First-principles data

At the r2SCAN with HSE06 band edges level, Mg on Ga's site in AgCd2GaS4 (space group Pmn21) (in the growth that favours it most) shows a formation energy for E_F in the middle of the band gap of 0.54 eV.

According to r2SCAN+rVV10 with HSE06 band edges, a K interstitial (K(i)) in K2Te (space group Fm-3m) (in the growth that favours it most) has a formation energy for E_F in the middle of the band gap of -0.79 eV.

According to r2SCAN with HSE06 band edges, Ti on Ta's site in CaAlTaO5 (space group C2/c) (in the growth that favours it most) (remark: further charges may be stable) has a formation energy for E_F in the middle of the band gap of 0.32 eV.

At the r2SCAN+rVV10 with HSE06 band edges level, a Pm-for-Ag substitution (PmAg) in AgInTeSe (space group Cc) (in the growth that favours it most) (remark: further charges may be stable) shows a formation energy for E_F in the middle of the band gap of 2.15 eV.

At the r2SCAN+rVV10 with HSE06 band edges level, F on S's site in Tl2SiS3 (space group P-1) (site 2i at 0.3 0.75 0.6, in the growth that favours it most) shows a formation energy for E_F in the middle of the band gap of 0.40 eV.

According to r2SCAN with HSE06 band edges, La on Cu's site in LaCuTeS (space group P21/c) (in the growth that favours it most) (remark: further charges may be stable) has a formation energy for E_F in the middle of the band gap of 3.17 eV.

According to r2SCAN with HSE06 band edges, a Li-for-Sr substitution (LiSr) in SrGa2O4 (space group P2_1/c) (site 4e at 0.46 0.74 0.15, in the growth that favours it most) has a formation energy for E_F in the middle of the band gap of 1.53 eV.

According to r2SCAN with HSE06 band edges, an In-for-Cd substitution (InCd) in Cd2OSe (space group I-42d) (in the growth that favours it most) (remark: further charges may be stable) has a formation energy for E_F in the middle of the band gap of -0.38 eV.

According to r2SCAN with HSE06 band edges, a La-for-Ca substitution (LaCa) in anorthite (CaAl2Si2O8) (space group P-1) (site 2i at 0.19 0.08 0.08, in the growth that favours it most) (remark: further charges may be stable) has a formation energy for E_F in the middle of the band gap of -0.76 eV.

At the r2SCAN with HSE06 band edges level, a N-for-Se substitution (NSe) in ordered ZnSe0.75S0.25 (space group R3m) (site 3a at 0 0 0.56, in the growth that favours it most) shows a formation energy for E_F in the middle of the band gap of 1.52 eV.

At the r2SCAN with HSE06 band edges level, Na vacancy in Na6MgS4 (space group P63mc) (site 6c at 0.47 0.53 0.33, in the growth that favours it most) (remark: further charges may be stable) shows a formation energy for E_F in the middle of the band gap of 0.28 eV.

According to r2SCAN with HSE06 band edges, an O interstitial (O(i)) in Sr2CoTaO6 (space group Fm-3m) (in the growth that favours it most) (remark: further charges may be stable) has a formation energy for E_F in the middle of the band gap of 3.10 eV.